DFT results

HSE gives a Cl-for-O substitution in cuprite (Cu2O) (net spin 0 μB at charge +1 and 1 μB at charge 0) (remark: it has rearranged away from the named sites; one charge is never the lowest (negative U); one vibration describes it poorly; such values missed their lab check) a S (q = +1, from the q = 0 geometry) of 61, a 1D effective phonon energy ħΩ, charge +1, +1/0 CCD of 15 meV, a 1D effective phonon energy ħΩ, charge 0, +1/0 CCD of 17 meV and a spectral width of the emission at T = 0 K (h⁺ capture, initial q = 0) of 0.15 eV.
DD-r2SCAN predicts that a S-for-O substitution in rutile SnO2 (P4_2/mnm, No. 136) (net spin 0 μB at charge +6 and 1 μB at charge +5, in a metastable form at charge +5) (remark: it has rearranged away from the named sites; one charge is never the lowest (negative U); the same atoms are lower as another defect; an unsure charge correction; one vibration describes it poorly; from an extrapolated curve; such values missed their lab check) has a S (q = +5, from the q = +6 geometry) of 110.
HISS predicts that a P-for-O substitution in monoclinic Ga2O3 (on the O site with 3 Ga neighbours at a mean 1.91 Å, net spin 0 μB at charge +1 and 1 μB at charge 0, in a metastable form at charge +1) (remark: a lower electronic state was found; one charge is never the lowest (negative U); one vibration describes it poorly; such values missed their lab check) has a S (q = +1, from the q = 0 geometry) of 42, a 1D effective phonon energy ħΩ, charge +1, +1/0 CCD of 59 meV and a 1D effective phonon energy ħΩ, charge 0, +1/0 CCD of 44 meV.
r²SCAN gives a S-for-O substitution paired with a Sn-for-Si substitution in alpha-quartz SiO2 (net spin 0 μB at charge +2 and 1 μB at charge +1, in a metastable form at charge +2) (remark: it has rearranged away from the named sites; one charge is never the lowest (negative U); one charge would lose its carrier to a band; one vibration describes it poorly; from an extrapolated curve; such values missed their lab check) a S (q = +2, from the q = +1 geometry) of 51.